When a near-interface N dangling bond with two Si back bonds for Si3N4 on polar-oriented Al0.25Ga0.75N (1.8 Å into the amorphous Si3N4 from interface 2, the N face, (000-1), of Al0.25Ga0.75N against Si3N4, total charge 0, reaction: among the atoms of N• + H2, a step that breaks N-H and N-H and forms N-Si, N-H and Si-H) is calculated with r2SCAN + harmonic transition-state theory (remark: one path at one site in one model; a more direct path may be much lower; only H's modes are counted; no tunnelling; not checked against measurements), the kinetic isotope effect on the forward rate, hydrogen over deuterium (at 125 °C) is 4.0 and the kinetic isotope effect on the forward rate, hydrogen over deuterium (at 400 °C) is 2.4.

We ran transition-state theory with Eckart tunneling on PW6B95-D3(BJ)//ωB97X-D3(BJ) on the gas-phase reaction WF6 + HOSiH2OSiH2OH → W(OSiH2OSiH2OH)F5 + HF (second reactant: a molecular model of a pair of neighbouring silanols; surface modeled: silica) (remark: not checked against measurements; a proton relay through the neighboring OH wasn't searched, and can be far lower) and found that its log10 of the rate constant in cm³ molecule⁻¹ s⁻¹ (100 °C, high-pressure limit) is -22.3, its log10 of the rate constant in cm³ molecule⁻¹ s⁻¹ (200 °C, high-pressure limit) is -20.9, its log10 of the rate constant in cm³ molecule⁻¹ s⁻¹ (300 °C, high-pressure limit) is -19.9 and its log10 of the rate constant in cm³ molecule⁻¹ s⁻¹ (400 °C, high-pressure limit) is -19.3.

We ran PBE0-D3(BJ)//ωB97X-D3(BJ) on the pre-reaction complex of the gas-phase ligand exchange TaF5 + SiH3N(CH3)2 → Ta(N(CH3)2)F4 + SiH3F (spin multiplicity 1) (remark: not checked against measurements) and found that its enthalpy at 298 K relative to the separated reactants is -110.5 kJ/mol.

When substitutional Sb on the N site in hexagonal GaN (charge 0, atom: Sb with 4 Ga at 2.37 to 2.38 Å, part of the defect) is calculated with HSE06 ΔSCF on r2SCAN geometries (remark: such values missed their lab check, which had only other elements), the core-level Sb 3d binding-energy shift (relative to Sb on Ga's site at charge +2) is -4.81 eV.

We ran r2SCAN + T-matrix and Boltzmann transport on substitutional B on the Zn site in rhombohedral Ga1 In1 O4 Zn1 (R3m, no. 160) (ordered structure, charge state +1, phonon-carrier scattering neglected, defect concentration 1×10²⁰ cm⁻³, directionally averaged) (remark: this method missed its lab check on dopants that give free carriers; the defect's scattering is probably a little low; the real, disordered material conducts heat much less well; probably a little high, from the phonon mesh) and found that its reduction of the lattice thermal conductivity at 300 K is 20 % and its added thermal resistivity at 300 K is 10 m K/kW.

When substitutional Cl on the N site in wurtzite AlN (charge -1, spin 1/2, about Cs symmetry, nucleus: Cl with 4 Al at 2.10 to 2.36 Å, part of the defect, 2.31 Å from the atom with the most spin) is calculated with r2SCAN on HSE06 geometries (remark: the sign means little, as η is near 1), the quadrupole coupling eQVzz/h of ³⁵Cl is -1.17 MHz.

We ran r²SCAN on Mo on W's site in WN (Pm-3m) and found that its Bader charge of Mo is 1.36 e, its magnetic moment of Mo is 0.0 μB, its relaxation volume is -0.5 Å³ and its shortest Mo-N distance is 2.05 Å.

We ran PBEsol ΔSCF on r2SCAN+rVV10 geometries on a C atom (bonded to 3 H and O; one of 3 alike) of gaseous (cyclopentadienyl)trimethoxotitanium (TiCp(OMe)3) (isolated gas-phase molecule) and found that its core-level C 1s binding energy (from the vacuum level, calibrated to one measured line) is 291.74 eV and its core-level C 1s binding-energy shift (relative to C bonded to 4 H in gaseous CH4) is 0.90 eV.

We ran transition-state theory with Eckart tunneling on ωB97M-V//ωB97X-D3(BJ) on SiF4 + SiH4 → SiH3SiF3 + HF (silylation, gas phase) (remark: not checked against measurements) and found that its log10 of the rate constant in cm³ molecule⁻¹ s⁻¹ (100 °C, high-pressure limit) is -53.1, its log10 of the rate constant in cm³ molecule⁻¹ s⁻¹ (200 °C, high-pressure limit) is -44.5, its log10 of the rate constant in cm³ molecule⁻¹ s⁻¹ (300 °C, high-pressure limit) is -38.8 and its log10 of the rate constant in cm³ molecule⁻¹ s⁻¹ (400 °C, high-pressure limit) is -34.7.

When Co segregant at the Ta-terminated Cu(111)/WC-type TaN(0001) coincidence interface (0.66 nm² of interface per solute atom, surface cell ratio 4:3, relative rotation 30°, residual TaN strain -0.6% / -0.6%) is calculated with PBEsol (remark: the same calculation in r2SCAN missed its lab check; an idealized interface, with no sites tried inside the TaN; the conductor would break within itself first), the Rice-Wang change in the work of separation per solute atom (negative if embrittling) (solute on the Cu fracture surface) is 0.63 eV.

When orthorhombic Pd1 Sc1 Si1 (Pnma, no. 62) (relaxed using the r2SCAN functional, b the shortest axis and c the longest) is calculated with r2SCAN+SOC + Boltzmann transport with a constant mean free path (remark: the same calculation in r2SCAN missed its lab check; so anisotropic that a polycrystal's value can lie far from the mean), the ordinary weak-field Hall coefficient at 295 K (negative if electron-like) (field along a) is 3.00 ×10⁻¹⁰ m³/C, the ordinary weak-field Hall coefficient at 295 K (negative if electron-like) (field along b) is 0.976 ×10⁻¹⁰ m³/C, the ordinary weak-field Hall coefficient at 295 K (negative if electron-like) (field along c) is 3.16 ×10⁻¹⁰ m³/C and the ordinary weak-field Hall coefficient at 295 K (negative if electron-like) (averaged over directions) is 2.38 ×10⁻¹⁰ m³/C.

When bond breaking in a free NiBr molecule to give neutral Ni and Br atoms is calculated with B2GP-PLYP-D3(BJ)//ωB97X-D3(BJ) (remark: not checked against measurements; includes a large, rough spin-orbit shift), the bond dissociation energy at 0 K is 3.38 eV.